Relaxed structures from a DFT study of an O vacancy near the interface of SiO2 on Si0.75Ge0.25(001) strained to Si

They can include metastable forms and reference structures, such as a clean host or a free molecule. Learned potentials proposed many of the starting structures, and made any amorphous part.

A reaction's end (Ge20H9NO68Si113), relaxed in r2SCAN:
211
Lattice="10.8886 0 0 0 10.8886 0 0.5327 0.1803 30.2467" pbc="T T T"
O 2.829 8.201 0.148
O 8.343 2.713 0.243
Si 4.415 4.125 0.64
Si 1.671 7.108 0.597
Si 3.95 9.324 0.628
Si 1.301 1.281 0.708
Si 9.159 9.11 0.747
Si 7.263 1.572 0.759
Si 9.46 3.781 0.831
Si 7.471 7.383 0.758
Si 2.824 5.421 1.849
Si 5.597 8.207 1.938
Si 2.842 0.042 1.972
Si 8.341 5.528 1.964
Si 0.112 8.209 1.968
Si 5.698 2.777 2.052
Si 8.304 10.855 2.092
Si 0.063 2.608 2.173
Si 4.232 1.408 3.324
Si 1.516 4.071 3.318
Si 4.221 6.779 3.258
Si 1.487 9.557 3.347
Si 7.018 4.155 3.396
Si 9.717 6.809 3.376
Si 6.867 9.554 3.405
Si 9.628 1.28 3.516
Si 2.893 2.763 4.711
Ge 5.551 5.45 4.743
Si 2.888 8.174 4.655
Si 8.312 8.191 4.709
Si 8.329 2.759 4.778
Ge 0.157 5.412 4.759
Ge 0.139 10.825 4.841
Ge 5.525 10.914 4.787
Ge 1.555 6.833 6.13
Ge 6.961 6.844 6.146
Si 4.172 9.502 6.14
Ge 1.535 1.399 6.152
Ge 6.95 1.411 6.173
Si 4.21 4.079 6.157
Si 9.679 4.06 6.179
Si 9.626 9.479 6.191
Si 5.569 2.755 7.549
Si 2.889 5.446 7.543
Si 8.32 5.431 7.52
Si 0.133 8.152 7.529
Si 5.56 8.197 7.531
Si 2.861 10.874 7.531
Si 8.309 10.889 7.548
Si 0.143 2.729 7.561
Si 4.205 1.377 8.869
Si 9.655 1.372 8.92
Si 1.533 4.069 8.899
Si 6.969 4.084 8.9
Si 4.222 6.83 8.914
Si 9.671 6.789 8.88
Si 1.494 9.512 8.886
Si 6.933 9.538 8.9
Si 8.316 8.16 10.218
Si 2.905 2.734 10.27
Si 8.32 2.753 10.299
Ge 5.592 5.437 10.294
Ge 11.024 5.408 10.277
Si 2.861 8.196 10.28
Ge 5.534 10.906 10.278
Ge 11.013 10.857 10.293
Si 9.617 9.467 11.645
Ge 1.562 1.356 11.675
Ge 6.899 1.426 11.7
Si 4.23 4.072 11.697
Si 9.685 4.068 11.714
Ge 1.524 6.796 11.692
Ge 7 6.83 11.697
Si 4.175 9.554 11.693
Si 11.083 2.714 13.04
Si 10.953 8.112 13.036
Si 5.564 8.212 13.002
Si 8.235 10.822 12.962
Si 2.924 5.431 13.083
Si 8.367 5.447 13.105
Si 5.545 2.793 13.167
Si 2.864 10.884 13.15
Si 9.643 1.274 14.202
Si 1.589 4.042 14.429
Si 4.287 6.865 14.402
Si 1.437 9.412 14.376
Si 6.89 9.525 14.399
Si 7.006 4.146 14.493
Si 9.669 6.812 14.538
Si 4.191 1.409 14.552
Si 8.413 2.639 15.625
Si 10.885 10.761 15.6
Ge 11.127 5.398 15.841
Si 2.839 8.125 15.762
Si 8.262 8.255 15.811
Ge 5.78 5.713 15.878
Ge 5.609 10.92 15.863
Si 3.058 2.946 15.975
O 1.032 0.932 16.307
Si 10.029 3.636 16.978
Si 7.267 1.251 17.093
Si 3.961 9.682 17.084
Si 9.372 9.817 17.113
Si 4.355 4.432 17.175
Si 1.897 6.484 17.177
Si 0.771 2.045 17.455
O 2.286 2.647 17.461
Ge 6.881 7.269 17.503
O 3.125 5.51 17.705
H 3.004 10.637 17.709
O 8.327 10.984 17.678
O 6.619 2.284 18.146
H 9.484 3.992 18.304
O 10.001 8.963 18.38
O 1.103 7.13 18.459
Si 5.326 8.713 18.651
O 11.183 1.254 18.787
Si 5.914 3.623 18.911
O 7.268 4.593 19.122
O 9.529 6.407 19.127
Si 10.603 7.64 19.123
Si 7.924 6.072 19.34
H 4.502 5.935 19.544
O 5.939 9.948 19.561
O 4.679 7.73 19.823
N 4.662 5.016 19.941
H 3.756 4.561 19.997
O 5.621 2.794 20.304
Si 10.852 1.258 20.36
O 10.988 8.118 20.626
O 9.26 1.195 20.704
H 4.983 5.139 20.895
O 7.75 6.403 20.949
O 0.557 2.63 20.955
O 0.618 10.782 20.962
Si 5.609 10.442 21.074
O 4.457 0.671 21.193
O 3.14 2.924 21.246
Si 4.603 2.263 21.407
Si 4.561 7.742 21.451
O 1.586 4.995 21.622
Si 10.847 9.426 21.566
O 6.971 0.143 21.685
Si 8.559 0.273 21.845
Si 1.689 3.365 21.827
O 3.039 7.306 21.778
O 9.256 9.697 21.785
O 5.021 9.201 21.945
O 5.525 6.676 22.192
Si 7.047 6.151 22.387
Si 2.311 6.094 22.571
O 6.996 4.571 22.776
O 5.2 2.603 22.875
O 0.696 9.154 22.969
O 8.833 0.915 23.297
O 1.434 2.901 23.346
O 3.459 5.249 23.338
O 7.717 6.973 23.605
Si 6.215 3.513 23.742
O 1.315 6.704 23.675
H 1.926 3.296 24.074
Si 0.64 8.088 24.174
O 10.014 7.76 24.542
O 7.213 2.548 24.561
Si 8.111 1.207 24.706
O 5.367 4.362 24.834
Si 3.944 5.116 24.869
Si 8.572 7.226 24.959
O 7.193 10.812 25.134
O 2.777 4.204 25.543
O 4.078 6.573 25.537
O 1.383 8.688 25.457
O 9.3 1.475 25.765
O 8.709 5.816 25.758
O 7.93 8.369 25.915
O 5.422 8.857 25.942
Si 6.871 9.577 26.146
H 2.862 10.628 26.118
O 0.757 2.717 26.387
Si 4.542 7.673 26.638
Si 2.151 9.461 26.651
Si 2.038 3.588 26.846
Si 10.157 2.258 26.88
O 9.36 3.63 27.238
Si 8.967 5.206 27.239
O 3.23 8.39 27.262
O 3.111 2.638 27.588
O 5.278 4.182 27.642
O 6.921 10.209 27.641
O 1.632 4.821 27.797
O 5.403 6.859 27.753
O 1.084 9.965 27.761
O 10.18 6.055 27.929
O 5.375 1.474 27.965
O 10.361 1.206 28.101
O 7.599 5.377 28.072
Si 4.569 2.844 28.251
Si 6.014 5.47 28.331
Si 6.155 0.258 28.717
Si 0.584 5.556 28.783
Si 11.033 10.781 28.795
O 9.925 9.765 29.413
O 1.386 6.757 29.509
O 5.105 10.218 29.532
H 7.721 7.334 29.569
O 7.228 0.957 29.695
O 4.432 3.137 29.838
O 10.93 4.469 29.839
O 5.755 5.392 29.934
H 2.363 2.417 29.98
O 0.989 0.351 30.089

A reaction's end (Ge20H9NO68Si113), relaxed in r2SCAN:
211
Lattice="10.8886 0 0 0 10.8886 0 0.5327 0.1803 30.2467" pbc="T T T"
O 2.817 8.203 0.148
O 8.327 2.721 0.239
Si 4.413 4.117 0.65
Si 1.662 7.106 0.591
Si 3.938 9.325 0.623
Si 1.29 1.277 0.708
Si 7.454 7.384 0.741
Si 9.144 9.112 0.732
Si 7.252 1.58 0.765
Si 9.45 3.781 0.828
Si 2.811 5.418 1.839
Si 8.322 5.53 1.949
Si 5.58 8.204 1.928
Si 2.831 0.043 1.968
Si 0.093 8.208 1.954
Si 5.686 2.773 2.062
Si 8.288 10.853 2.085
Si 0.041 2.599 2.17
Si 4.199 6.779 3.248
Si 4.212 1.406 3.321
Si 1.492 4.071 3.302
Si 1.464 9.558 3.331
Si 7.001 4.162 3.39
Si 9.694 6.812 3.361
Si 6.844 9.554 3.394
Si 9.604 1.278 3.513
Si 2.86 8.172 4.638
Si 2.861 2.761 4.694
Ge 0.128 5.41 4.742
Ge 5.524 5.449 4.733
Si 8.285 8.188 4.694
Si 8.301 2.758 4.768
Ge 0.113 10.819 4.83
Ge 5.498 10.909 4.779
Ge 1.504 1.398 6.134
Si 4.17 4.079 6.137
Ge 1.52 6.835 6.11
Ge 6.93 6.844 6.131
Si 4.138 9.5 6.125
Ge 6.914 1.415 6.16
Si 9.648 4.062 6.163
Si 9.591 9.479 6.175
Si 10.994 2.724 7.538
Si 5.518 2.754 7.528
Si 2.846 5.445 7.52
Si 8.283 5.428 7.503
Si 5.523 8.193 7.511
Si 10.982 8.15 7.51
Si 2.822 10.871 7.513
Si 8.269 10.886 7.528
Si 4.162 1.372 8.855
Si 9.61 1.372 8.895
Si 1.487 4.069 8.872
Si 6.909 4.088 8.871
Si 4.178 6.829 8.888
Si 9.63 6.79 8.861
Si 1.448 9.515 8.865
Si 6.89 9.536 8.877
Si 2.854 2.736 10.241
Si 2.817 8.195 10.247
Si 8.27 8.16 10.196
Si 8.246 2.74 10.254
Ge 5.545 5.447 10.274
Ge 10.973 5.399 10.252
Ge 5.489 10.894 10.261
Ge 10.958 10.855 10.272
Ge 1.498 1.369 11.642
Si 9.562 9.466 11.629
Ge 6.86 1.402 11.685
Si 4.187 4.067 11.66
Si 9.577 4.075 11.654
Ge 1.484 6.793 11.651
Ge 6.943 6.851 11.683
Si 4.126 9.542 11.672
Si 10.947 2.708 12.956
Si 2.888 5.435 13.037
Si 10.898 8.094 12.99
Si 5.525 8.234 13.016
Si 8.176 10.796 12.979
Si 5.496 2.775 13.122
Si 8.286 5.449 13.083
Si 2.805 10.882 13.099
Si 9.574 1.268 14.205
Si 1.416 4.086 14.27
Si 1.379 9.411 14.305
Si 4.271 6.847 14.39
Si 4.13 1.402 14.492
Si 6.927 4.131 14.47
Si 9.586 6.83 14.499
Si 6.822 9.546 14.472
Si 8.344 2.654 15.617
Si 10.827 10.722 15.567
Si 2.849 2.958 15.708
Si 2.812 8.158 15.672
Ge 11.052 5.433 15.772
Ge 5.531 0.104 15.937
Ge 5.745 5.664 15.921
Si 8.206 8.223 15.863
O 1.025 0.814 16.302
Si 10.039 3.612 16.887
Si 4.025 4.475 16.9
Si 1.802 6.581 17.07
Si 3.963 9.596 17.095
Si 9.33 9.818 17.129
Si 7.258 1.303 17.165
O 2.225 2.664 17.267
Si 0.751 1.993 17.38
O 2.962 5.55 17.61
Ge 6.973 7.09 17.598
O 8.306 0.12 17.681
H 4.469 3.449 17.848
H 3.014 10.46 17.853
H 9.609 4.003 18.232
O 6.783 2.338 18.345
O 1.133 7.326 18.355
O 9.974 9.058 18.446
Si 5.347 8.561 18.636
O 0.338 1.245 18.756
H 5.415 5.539 18.933
O 9.713 6.502 19.247
Si 10.703 7.786 19.158
Si 6.632 3.516 19.479
O 8.015 4.386 19.5
N 5.453 4.738 19.539
Si 8.189 6.015 19.535
O 5.903 9.874 19.48
H 4.518 4.497 19.836
O 4.694 7.581 19.786
Si 11.053 1.28 20.358
O 11.177 8.234 20.635
O 9.475 1.258 20.782
O 0.916 2.615 20.834
O 6.242 2.683 20.803
Si 5.731 10.358 21.024
O 0.842 10.832 20.991
O 7.889 6.441 21.087
O 3.543 3.023 21.161
O 4.684 0.68 21.264
Si 4.621 7.645 21.409
O 7.175 10.852 21.512
Si 4.902 2.247 21.593
O 1.781 4.952 21.595
Si 11.07 9.497 21.635
Si 2.037 3.34 21.731
O 3.093 7.313 21.814
Si 8.699 0.302 21.855
O 5.123 9.115 21.867
O 9.498 9.786 21.911
O 5.553 6.58 22.169
Si 7.068 6.128 22.456
Si 2.396 6.076 22.585
O 7.08 4.559 22.903
O 0.897 9.16 23.036
O 5.243 2.57 23.142
O 1.824 2.754 23.218
O 8.738 1.028 23.29
O 3.53 5.271 23.406
O 1.316 6.644 23.636
O 7.649 7.011 23.684
Si 6.284 3.555 23.912
H 2.248 3.164 23.979
Si 0.688 8.034 24.178
O 10.02 7.772 24.435
Si 8.123 1.232 24.76
O 7.275 2.613 24.77
Si 3.982 5.151 24.94
O 5.442 4.469 24.951
Si 8.602 7.258 24.965
O 7.21 10.826 25.156
O 1.372 8.52 25.544
O 2.838 4.186 25.573
O 4.038 6.61 25.612
O 9.368 1.417 25.773
O 8.763 5.848 25.762
O 8.018 8.412 25.95
O 5.483 8.839 25.962
H 2.769 10.584 25.997
Si 6.917 9.584 26.168
O 0.78 2.71 26.364
Si 2.135 9.431 26.644
Si 4.566 7.702 26.685
Si 2.052 3.58 26.848
Si 10.189 2.253 26.878
O 9.38 3.626 27.209
Si 8.977 5.201 27.231
O 3.282 8.47 27.308
O 3.095 2.623 27.622
O 5.25 4.185 27.67
O 1.079 9.97 27.749
O 6.941 10.219 27.663
O 1.62 4.815 27.786
O 5.415 6.867 27.797
O 5.37 1.474 27.967
O 7.593 5.349 28.046
O 10.169 6.048 27.959
O 10.393 1.233 28.127
Si 4.557 2.837 28.27
Si 6.017 5.462 28.344
Si 6.151 0.263 28.723
Si 0.585 5.546 28.786
Si 11.04 10.783 28.794
O 9.917 9.777 29.403
O 1.389 6.752 29.5
O 5.099 10.219 29.531
H 7.702 7.333 29.553
O 7.212 0.968 29.706
O 4.429 3.12 29.86
O 10.943 4.459 29.85
H 2.338 2.423 29.982
O 5.778 5.371 29.951
O 1.004 0.325 30.094

A reaction's end (Ge20H9NO68Si113), relaxed in r2SCAN:
211
Lattice="10.8886 0 0 0 10.8886 0 0.5327 0.1803 30.2467" pbc="T T T"
O 2.822 8.207 0.149
O 8.334 2.719 0.243
Si 4.425 4.126 0.627
Si 1.665 7.111 0.592
Si 3.944 9.328 0.627
Si 1.296 1.297 0.71
Si 9.156 9.118 0.74
Si 7.258 1.575 0.759
Si 9.449 3.79 0.828
Si 7.465 7.39 0.752
Si 2.824 5.421 1.834
Si 5.59 8.211 1.937
Si 2.834 0.048 1.97
Si 8.33 5.535 1.964
Si 0.105 8.213 1.964
Si 5.694 2.781 2.052
Si 8.299 10.859 2.091
Si 0.051 2.618 2.174
Si 4.223 1.414 3.323
Si 1.51 4.08 3.311
Si 4.212 6.78 3.252
Si 1.477 9.562 3.343
Si 7.009 4.161 3.397
Si 9.708 6.816 3.374
Si 6.859 9.559 3.404
Si 9.618 1.286 3.516
Si 2.877 8.175 4.649
Si 2.881 2.77 4.708
Ge 5.538 5.453 4.743
Si 8.302 8.196 4.709
Ge 5.514 0.029 4.786
Si 8.316 2.762 4.778
Ge 0.148 5.417 4.755
Ge 0.128 10.828 4.84
Ge 1.522 1.406 6.148
Ge 1.543 6.838 6.129
Ge 6.948 6.848 6.143
Si 4.159 9.504 6.134
Ge 6.936 1.415 6.175
Si 4.196 4.084 6.16
Si 9.667 4.065 6.174
Si 9.613 9.484 6.192
Si 8.305 5.434 7.515
Si 2.873 5.45 7.546
Si 5.545 8.199 7.528
Si 11.008 8.156 7.53
Si 2.845 10.876 7.522
Si 11.013 2.732 7.558
Si 5.553 2.758 7.552
Si 8.293 10.892 7.551
Si 4.188 1.372 8.867
Si 9.636 1.378 8.924
Si 1.512 4.071 8.897
Si 6.954 4.09 8.899
Si 4.208 6.837 8.916
Si 9.654 6.79 8.877
Si 1.478 9.523 8.882
Si 6.915 9.539 8.899
Si 8.296 8.158 10.214
Si 2.876 2.722 10.26
Si 8.299 2.758 10.303
Ge 5.575 5.437 10.296
Ge 11.003 5.408 10.278
Si 2.85 8.216 10.274
Ge 5.519 10.907 10.283
Ge 10.992 10.86 10.298
Si 9.588 9.47 11.642
Ge 1.538 1.356 11.689
Ge 6.875 1.433 11.707
Si 4.202 4.055 11.675
Si 9.663 4.068 11.723
Ge 1.505 6.818 11.668
Ge 6.985 6.83 11.701
Si 4.16 9.564 11.707
Si 2.904 5.438 13.028
Si 10.931 8.118 13.023
Si 5.552 8.213 13.009
Si 8.212 10.828 12.966
Si 11.057 2.714 13.057
Si 8.344 5.443 13.117
Si 5.499 2.786 13.172
Si 2.849 10.896 13.173
Si 9.619 1.263 14.229
Si 1.567 4.094 14.396
Si 4.282 6.815 14.365
Si 1.421 9.404 14.369
Si 6.867 9.54 14.411
Si 6.952 4.141 14.487
Si 9.662 6.814 14.532
Si 4.145 1.437 14.607
Si 8.324 2.615 15.622
Si 10.895 10.758 15.621
Si 2.801 8.03 15.688
Si 8.27 8.269 15.791
Ge 11.094 5.389 15.858
Ge 5.76 5.707 15.894
Ge 5.543 10.888 15.908
Si 3.021 3.075 15.985
O 1.029 0.953 16.317
Si 9.921 3.639 16.951
Si 3.903 9.518 17.05
Si 7.25 1.196 17.132
Si 9.387 9.798 17.122
Si 1.878 6.47 17.202
Si 4.348 4.511 17.293
Si 0.672 2.085 17.425
O 2.105 2.848 17.387
Ge 6.911 7.265 17.466
H 2.819 10.345 17.639
H 3.819 1.419 17.681
O 8.334 10.957 17.681
O 3.123 5.563 17.797
O 6.721 2.173 18.33
H 9.42 4.009 18.287
O 1.09 7.171 18.447
O 9.979 8.964 18.413
Si 5.296 8.593 18.631
N 4.069 1.539 18.651
O 11.19 1.284 18.785
H 4.666 0.76 18.886
Si 5.993 3.542 18.887
O 7.269 4.606 19.064
O 9.531 6.406 19.134
Si 10.598 7.643 19.145
H 3.203 1.418 19.164
Si 7.92 6.08 19.326
O 5.835 9.905 19.501
O 4.771 7.528 19.776
Si 10.851 1.222 20.36
O 5.52 3.306 20.423
O 11.009 8.102 20.643
O 9.26 1.09 20.691
O 7.725 6.399 20.926
O 0.671 10.755 20.925
O 0.522 2.585 20.996
Si 5.607 10.39 21.044
O 4.702 0.822 21.154
Si 4.64 2.416 21.441
O 3.099 2.846 21.355
Si 4.537 7.645 21.382
Si 10.943 9.408 21.595
O 1.527 4.941 21.663
O 3.014 7.211 21.696
O 7.038 10.755 21.657
O 4.848 9.182 21.814
Si 8.586 0.19 21.872
Si 1.647 3.321 21.882
O 9.377 9.671 21.924
O 5.516 6.676 22.217
Si 7.04 6.162 22.379
Si 2.304 6.042 22.559
O 7.071 4.603 22.835
O 5.253 2.661 22.917
O 0.848 9.139 22.967
O 8.747 0.967 23.27
O 3.458 5.218 23.338
O 1.351 2.876 23.402
O 7.731 7.026 23.567
O 1.349 6.683 23.688
Si 6.255 3.574 23.792
H 1.868 3.259 24.119
Si 0.692 8.076 24.173
O 10.04 7.794 24.479
O 7.222 2.597 24.64
Si 8.097 1.237 24.717
O 5.393 4.436 24.862
Si 3.942 5.136 24.869
Si 8.599 7.262 24.913
O 7.181 10.843 25.15
O 4.039 6.604 25.528
O 1.39 8.655 25.49
O 2.801 4.206 25.562
O 9.329 1.468 25.737
O 8.736 5.854 25.723
O 7.967 8.404 25.883
O 5.445 8.851 25.935
Si 6.886 9.585 26.141
H 2.846 10.635 26.092
O 0.774 2.719 26.389
Si 4.544 7.683 26.631
Si 2.157 9.469 26.655
Si 10.166 2.267 26.859
Si 2.053 3.589 26.856
O 9.366 3.644 27.192
Si 8.977 5.223 27.198
O 3.256 8.426 27.278
O 3.115 2.63 27.6
O 5.292 4.166 27.638
O 6.932 10.196 27.648
O 5.397 6.847 27.737
O 1.64 4.816 27.812
O 1.091 9.983 27.762
O 10.189 6.059 27.908
O 5.38 1.46 27.957
O 7.606 5.388 28.031
O 10.353 1.22 28.091
Si 4.58 2.833 28.248
Si 6.024 5.464 28.31
Si 6.161 0.25 28.715
Si 0.581 5.561 28.777
Si 11.031 10.8 28.787
O 9.927 9.781 29.411
O 1.377 6.765 29.505
O 5.108 10.217 29.534
H 7.714 7.334 29.564
O 7.226 0.956 29.696
O 4.451 3.126 29.837
O 10.913 4.483 29.837
O 5.773 5.384 29.918
H 2.367 2.446 30
O 0.986 0.378 30.08

A reaction's end (Ge20H9NO68Si113), relaxed in r2SCAN:
211
Lattice="10.8886 0 0 0 10.8886 0 0.5327 0.1803 30.2467" pbc="T T T"
O 2.818 8.202 0.146
O 8.326 2.716 0.239
Si 4.409 4.122 0.64
Si 1.659 7.108 0.59
Si 3.94 9.323 0.622
Si 1.288 1.28 0.705
Si 9.143 9.11 0.742
Si 7.251 1.572 0.758
Si 9.443 3.784 0.828
Si 7.454 7.383 0.752
Si 2.813 5.421 1.84
Si 5.582 8.207 1.935
Si 2.832 0.044 1.964
Si 8.322 5.528 1.959
Si 0.097 8.209 1.958
Si 5.685 2.772 2.051
Si 8.29 10.855 2.09
Si 0.047 2.609 2.166
Si 4.217 1.407 3.32
Si 1.5 4.074 3.308
Si 4.204 6.78 3.253
Si 1.472 9.558 3.334
Si 7.002 4.155 3.391
Si 9.7 6.81 3.366
Si 6.851 9.555 3.401
Si 9.613 1.282 3.512
Si 2.868 8.175 4.646
Si 2.874 2.763 4.7
Ge 0.138 5.413 4.749
Ge 5.532 5.447 4.736
Si 8.296 8.189 4.7
Si 8.31 2.758 4.773
Ge 0.124 10.822 4.832
Ge 5.507 10.913 4.783
Ge 1.519 1.399 6.14
Si 4.188 4.078 6.148
Ge 1.531 6.836 6.12
Ge 6.942 6.843 6.135
Si 4.151 9.503 6.132
Ge 6.929 1.412 6.169
Si 9.66 4.062 6.17
Si 9.608 9.477 6.181
Si 11.012 2.727 7.546
Si 5.541 2.754 7.544
Si 2.863 5.447 7.529
Si 8.298 5.431 7.511
Si 5.54 8.194 7.517
Si 10.999 8.153 7.525
Si 2.84 10.876 7.523
Si 8.29 10.884 7.535
Si 4.182 1.373 8.87
Si 9.634 1.37 8.902
Si 1.512 4.067 8.883
Si 6.939 4.088 8.889
Si 4.194 6.834 8.895
Si 9.646 6.787 8.875
Si 1.471 9.519 8.879
Si 6.913 9.532 8.884
Si 8.286 8.158 10.213
Si 2.876 2.735 10.264
Si 8.29 2.744 10.273
Ge 5.554 5.441 10.276
Ge 10.999 5.397 10.261
Si 2.844 8.206 10.265
Ge 5.52 10.894 10.269
Ge 10.988 10.865 10.288
Si 9.588 9.474 11.633
Ge 1.53 1.369 11.679
Ge 6.884 1.415 11.687
Si 4.207 4.07 11.686
Si 9.648 4.051 11.686
Ge 1.507 6.795 11.656
Ge 6.95 6.834 11.685
Si 4.159 9.556 11.692
Si 11.033 2.718 13.044
Si 10.931 8.105 12.99
Si 5.535 8.216 13.025
Si 8.213 10.824 12.973
Si 5.522 2.77 13.143
Si 2.895 5.437 13.057
Si 8.307 5.417 13.054
Si 2.867 10.914 13.138
Si 9.617 1.261 14.24
Si 1.44 9.414 14.297
Si 1.531 4.081 14.399
Si 4.266 6.833 14.408
Si 9.593 6.801 14.437
Si 6.856 9.551 14.425
Si 6.973 4.109 14.474
Si 4.139 1.485 14.576
Si 10.926 10.727 15.572
Si 8.378 2.634 15.673
Si 2.799 8.134 15.709
Ge 11.012 5.432 15.761
Si 8.254 8.217 15.764
Ge 5.783 5.665 15.878
Ge 5.546 10.953 15.907
Si 3.071 3.154 15.951
O 1.082 0.878 16.286
Si 10.068 3.617 16.949
Si 7.354 1.119 17.13
Si 1.701 6.579 17.091
Si 3.936 9.617 17.096
Si 9.447 9.702 17.052
Si 0.827 2.023 17.399
O 2.328 2.65 17.415
Si 4.261 4.782 17.385
Ge 6.91 7.218 17.472
O 2.782 5.502 17.634
O 8.4 10.848 17.59
H 2.994 10.538 17.797
H 4.652 2.368 17.927
H 9.629 3.97 18.314
N 4.804 3.258 18.404
O 1.036 7.233 18.425
O 9.937 8.951 18.427
O 7.033 1.901 18.544
H 4.875 5.533 18.556
Si 5.335 8.612 18.623
O 0.336 1.247 18.741
O 7.429 4.488 19.03
H 4.088 3.271 19.14
Si 6.436 3.236 19.193
O 9.54 6.39 19.183
Si 10.569 7.657 19.172
Si 7.943 6.036 19.33
O 5.931 9.916 19.466
O 4.749 7.632 19.81
Si 10.998 1.25 20.333
O 6.033 3.059 20.731
O 10.976 8.118 20.672
O 9.421 1.26 20.76
O 0.84 2.583 20.866
O 7.701 6.256 20.937
O 0.735 10.753 20.917
Si 5.686 10.447 20.978
O 4.676 0.825 21.078
O 3.42 3.088 21.154
Si 4.593 7.731 21.416
Si 4.812 2.364 21.55
O 7.09 10.981 21.542
O 1.665 4.985 21.631
Si 10.94 9.444 21.596
Si 1.917 3.373 21.756
O 3.067 7.331 21.779
O 5.012 9.247 21.841
Si 8.643 0.332 21.852
O 9.378 9.782 21.888
O 5.54 6.71 22.227
Si 7.03 6.123 22.409
Si 2.364 6.108 22.572
O 6.997 4.579 22.922
O 0.807 9.167 22.988
O 5.209 2.57 23.096
O 1.747 2.784 23.245
O 8.738 1.044 23.292
O 3.508 5.285 23.37
O 7.775 6.994 23.555
O 1.336 6.696 23.662
Si 6.225 3.55 23.913
H 2.124 3.235 24.009
Si 0.69 8.086 24.18
O 10.048 7.793 24.525
Si 8.096 1.235 24.754
O 7.221 2.601 24.752
Si 3.925 5.159 24.918
Si 8.603 7.246 24.926
O 5.36 4.428 24.957
O 7.186 10.821 25.133
O 2.755 4.217 25.541
O 1.422 8.651 25.485
O 4.01 6.613 25.595
O 8.728 5.836 25.732
O 9.329 1.43 25.779
O 7.944 8.383 25.882
O 5.43 8.853 25.953
Si 6.879 9.578 26.142
H 2.837 10.652 26.111
O 0.757 2.707 26.381
Si 4.534 7.7 26.679
Si 2.152 9.48 26.666
Si 2.031 3.585 26.844
Si 10.159 2.256 26.886
O 9.355 3.634 27.205
Si 8.966 5.213 27.211
O 3.251 8.454 27.317
O 3.111 2.638 27.578
O 6.929 10.211 27.638
O 5.274 4.181 27.662
O 1.621 4.81 27.803
O 5.396 6.865 27.778
O 1.061 9.983 27.753
O 10.176 6.056 27.915
O 5.367 1.47 27.968
O 7.594 5.384 28.04
O 10.359 1.232 28.131
Si 4.562 2.841 28.257
Si 6.016 5.47 28.336
Si 6.153 0.254 28.714
Si 0.573 5.557 28.779
Si 11.018 10.789 28.802
O 9.906 9.772 29.409
O 1.377 6.758 29.5
O 5.105 10.209 29.525
H 7.705 7.335 29.562
O 7.221 0.955 29.693
O 4.415 3.134 29.843
O 10.909 4.476 29.836
O 5.773 5.379 29.942
H 2.336 2.41 29.963
O 0.98 0.335 30.1
